Calculations on BeCN2 (I-4m2, no. 119) (compare: structure) with DFT-LDA yield a volume V calculated within the local density approximation (LDA) of 9.09 Å3/atom and an E_f (LDA) of -0.643 eV/atom. Calculations on CoMnO3(OH) (P2_1, no. 4) with DFT (r2SCAN) yield a bulk modulus K of 214 GPa. Calculations on CaNi4Pt4Al4 (I4/mmm) with DFT (PBE) yield an average volume per atom of 14.5 Å3/atom. Calculations on EuTaO3 (Pm-3m, no. 221) with DFT (r2SCAN) (remark: the magnetic order is undecided) yield a net magnetization of 1.40 μ_B/atom.